Simulation summary

attack by HF(aq) on the SiON model cluster Si(NH2)2(OH)-OSiH3 with rupture of the Si–O bond, with 3 extra explicit water molecules and 1 M etchant, via an associative route by r²SCAN-D4/SMD//B3LYP-D4 (remark: this method missed its lab check) -> G_rel of the reactant complex (RC) at 25 °C, with the infinitely separated reactants set to zero -9.8 kJ mol⁻¹, Gibbs free energy of the first transition state (Si-O bond formation) relative to the separated reactants at 25 °C 18.9 kJ mol⁻¹, ΔG for forming the first intermediate, an adduct, from the separate reactants at 25 °C -8.0 kJ mol⁻¹, G_rel of the 2nd TS (2 H transfers, T = 25 °C, zero at isolated reactants) -0.3 kJ mol⁻¹, second-intermediate free energy referenced to the free reactants (adduct, 25 °C) -9.9 kJ mol⁻¹, ΔG(TS3, 3 H transfers) vs. separated reactants at 25 °C -7.5 kJ mol⁻¹
step Ta(CH3)3Cl2* + H* → Ta(CH3)3Cl* + HCl* on Al3Ta(110) with Al termination by harmonic transition-state theory on rev-vdW-DF2 (remark: this method missed its lab check on barriers; only an estimate, as no saddle converged) -> log10 of the backward rate constant in site⁻¹ s⁻¹ at 300 °C and unit coverages 3.3
RbAu3Ga2 (space group Pnma), crystal structure from r²SCAN, cell edges b, c, a in order of increasing length by r²SCAN -> Sharvin conductance per unit area through the (001) plane 0.168 ×10¹⁵ S/m², Sharvin conductance per unit area through the (100) plane 0.215 ×10¹⁵ S/m², Sharvin conductance per unit area through the (010) plane 0.317 ×10¹⁵ S/m², Sharvin conductance per unit area through the (110) plane 0.311 ×10¹⁵ S/m², Sharvin conductance per unit area through the (101) plane 0.180 ×10¹⁵ S/m², Sharvin conductance per unit area through the (011) plane 0.268 ×10¹⁵ S/m²
otherwise H-covered Si(001)-2×1, reaction Ga(C2H5)2* → GaH(C2H5)* + C2H4(g) (β-hydride elimination; the group's β H atom goes to the Ga atom that bore the alkyl) at the two atoms of one dimer (Si-Ga(C2H5)2 and Si-H), 2.36 nm² cell by r²SCAN+rVV10 (remark: not checked against measurements; the products lie above the transition state; the saddle covers only part of the step) -> activation barrier (from the start of the path) 1.33 eV, effective activation barrier E_eff (maximum height of any state above any preceding state, desorption included) 1.53 eV
clean Ag(100) surface after uptake of 0.8 Cl atoms/nm², removal of one surface atom as AgCl(g), A = 1.33 nm² per surface cell by r²SCAN+rVV10 (remark: not checked against measurements; an upper bound) -> E_rem, lowest value among the sites found, any ligands sourced from the surface 3.87 eV
fragmentation of surface-bound Al(N(CH3)2)Br2 into AlBr2 and N(CH3)2 adsorbates on the aluminum-terminated (110) facet of Al3Ti by optB88-vdW//rev-vdW-DF2 (remark: this method puts whole depositions too far uphill) -> reaction energy with each species adsorbed separately 0.29 eV
a-In–Ga–Zn–O with cation ratio In:Ga:Zn = 2:1:1, Ga atom (bonded to 4 O; 2.35 Å from the defect) at interstitial H (charge -1; as H on metal; nearest metals In at 1.8 Å, Ga at 2.4 Å, In at 2.6 Å, In at 3.2 Å and Zn at 3.4 Å) by r²SCAN (remark: such values missed their lab check; a learned potential made the glass; usually not the lowest form at this charge; includes a lasting rearrangement of the glass) -> quadrupole interaction constant C_Q of the ⁷¹Ga nucleus -14.0 MHz, η_Q 0.24
reaction RuCp2(g) + 25/2 O2(g) → Ru(s) + 10 CO2(g) + 5 H2O(g) by r²SCAN+rVV10//rev-vdW-DF2 (remark: this method missed its lab check, putting depositions too far uphill) -> ZPE-uncorrected reaction energy (electronic energies only) -52.22 eV, reaction free energy ΔG(T = 200 °C, p_i = 1 bar for each gas) -52.67 eV, reaction free energy ΔG(T = 300 °C, p_i = 1 bar for each gas) -52.85 eV, reaction free energy ΔG(T = 400 °C, p_i = 1 bar for each gas) -53.03 eV
gas-phase reaction ZrCp2(NEt2)2 → ZrCp2(NEt2) + NEt2 by PBE0-D3(BJ) -> Zr-L bond length in the reactant (L = leaving ligand, bound through N) 2.097 Å, total WMBO to the leaving ligand 0.92, reciprocal of the compliance constant of the bond that breaks 224 N/m, Bader charge of the leaving ligand in the reactant -0.58 e, vertical electronic dissociation energy (unrelaxed fragments) 346 kJ mol⁻¹
gas-phase dissociative ionization e⁻ + Nb(OEt)4 → Nb(OEt)3 + OEt⁺ (rearranged) + 2 e⁻ by PBE0-D3(BJ)//ωB97X-D3(BJ) (remark: not checked against measurements) -> thermochemical threshold at 0 K 10.25 eV
Mo(CO)3⁻ formation by electron attachment to gas-phase MoCl(CO)3 with loss of a neutral chlorine atom by CCSD(T)//ωB97X-D3(BJ) (remark: not checked against measurements) -> thermochemical threshold at 0 K 2.23 eV
monoclinic HfO2(-111) hydroxylated to 2.3 bridged and 2.3 terminal OH groups/nm², surface O atom (bonded to Hf, and to Mo of the adsorbate; accepting an H bond from O; level with the adsorbate-free surface's top heavy atom) beside the adsorbed product of the step O-H* + Mo(NtBu)2(NMe2)2 → O-Mo(NtBu)2(NMe2)* + HNMe2, at a coverage of 0.76/nm² by HSE06 ΔSCF on r²SCAN+rVV10 geometries (remark: its lab check passed, but had no case like this; the product may have lower forms) -> O 1s binding energy (referenced to the vacuum level of the adsorbate-free surface, calibrated to one measured line) 535.15 eV, O 1s core-level shift with respect to the substrate line -0.05 eV
Si-doped polar orthorhombic Hf0.5Zr0.5O2 (Pca2₁) with Si on 6.25% of cation sites, film orientation (001), biaxial strain -2%, one Hf15Zr15Si2O64 SQS, switching path: uniform, via Pbcm, oxygen through the cation planes by GGA-PBEsol (remark: not checked against measurements) -> polarization reversal barrier 162.3 meV per formula unit, ΔE between final and initial polarization states, E_final − E_initial, with dopants kept on their original sites 0.2 meV per formula unit, P_s = ΔP/2 along the c axis 78.3 μC/cm2
SiHCl3 on Co/Si-terminated CoSi2(110) by rev-vdW-DF2 (remark: some starts fell apart, so it may be short-lived) -> adsorption zero-point energy difference, adsorbed minus free state 0.01 eV, adsorbate net charge from Bader charge analysis -0.02 e, adsorption-induced work function shift Δφ for a surface area of 1.21 nm² per adsorbate -0.21 eV, top harmonic vibrational frequency of the adsorbed species 2219 1/cm
β-Si3N4(0001) with 6.0 NH2/nm² and 6.0 NH/nm², band of the wag of NH2 bonded to two Si (one mode per cell) at the reacting site before the step N-MoF5* + N2H4 → N-MoF4(NHNH2)* + HF (earlier: MoF6 binds at N-H and loses F as HF; one surface proton had also moved), A_cell = 1.5 nm² by GGA-PBEsol (remark: not checked against measurements) -> infrared band strength per cell for out-of-plane polarisation 9.3 km/mol
Ru on the Al site at the Σ5 (210)[001] symmetric tilt grain boundary of L1_2 Al3Sc, areal solute density 0.89 atoms/nm² by GGA-PBEsol (remark: not checked against measurements) -> minimum E_seg with respect to an equivalent bulk Al3Sc site (negative if bound) -0.88 eV